| Formula | Symmetry | System | Functional | G0W0 quasiparticle band gap (r2SCAN starting point) [eV] | Minimum direct quasiparticle gap within a single spin channel (G_0W_0, r²SCAN starting point) [eV] | CBM exchange splitting ΔE$_{ex}$ (G₀W₀/r²SCAN) [eV] | VBM spin splitting from G0W0 with an r2SCAN starting point [eV] |
|---|---|---|---|---|---|---|---|
| TaTiCrO$_6$ | #102 | start: r²SCAN | G0W0 from r²SCAN | 2.95 | 2.99 | 0.00 | 0.00 |
| MnNiF$_6$ | #148 | start: r²SCAN | G0W0 from r²SCAN | 3.82 | 4.26 | 0.41 | 0.82 |
| Mn$_5$O$_8$ | #12 | start: r²SCAN | G0W0 from r²SCAN | 1.68 | 1.90 | 0.00 | 0.00 |